DFT results

WCo2Al3 (space group P4/mmm) by PBEsol → near-Fermi-level density of states (DOS, window half-width ≈ 0.2 eV) 0.550 states/eV per atom, G_VRH 92.22 GPa, polycrystalline Young's modulus (Hill) 239.3 GPa, elastic stiffness constant C11 381.8 GPa, elastic stiffness constant C12 73.37 GPa, elastic stiffness constant C13 165.5 GPa
rock-salt ThN (space group Fm-3m) by TASK → near-Fermi-level density of states (DOS, window half-width ≈ 0.2 eV) 0.457 states/eV per atom, ⟨v_F⟩ 7.570 10⁵ m/s
monoclinic HfZrSe2Te2 (space group P2/m, monoclinic), in the ZrTiSe2Te2 lattice by rVV10 → near-Fermi-level density of states (DOS, window half-width ≈ 0.2 eV) 0.219 states/eV per atom
L12 Pd3Ti (space group Pm-3m, cubic) by r²SCAN-L → near-Fermi-level density of states (DOS, window half-width ≈ 0.2 eV) 0.645 states/eV per atom, ⟨v_F⟩ 1.993 10⁵ m/s
In3SbTe2 (space group Immm), on the lattice of Sc3SbTe2 by r²SCAN+D3(BJ)+SOC → near-Fermi-level density of states (DOS, window half-width ≈ 0.2 eV) 0.250 states/eV per atom
MnIrCoPb (space group F-43m), at 12 GPa by r²SCAN → near-Fermi-level density of states (DOS, window half-width ≈ 0.2 eV) 0.303 states/eV per atom, ⟨v_F⟩ 6.527 10⁵ m/s, spin polarization P close to the Fermi level 44.02 %, largest local magnetic moment (spin contribution) 3.730 μB
orthorhombic NiCoW2 (space group Pmm2, orthorhombic) by HSE06 → near-Fermi-level density of states (DOS, window half-width ≈ 0.2 eV) 0.479 states/eV per atom, ⟨v_F⟩ 5.379 10⁵ m/s, G_VRH 90.56 GPa, polycrystalline Young's modulus (Hill) 247.0 GPa, Poisson's ratio (Voigt–Reuss–Hill average) 0.364, polycrystalline longitudinal sound velocity 5.184 km/s
ZrGa2 (space group P6/mmm) by SOGGA → near-Fermi-level density of states (DOS, window half-width ≈ 0.2 eV) 0.186 states/eV per atom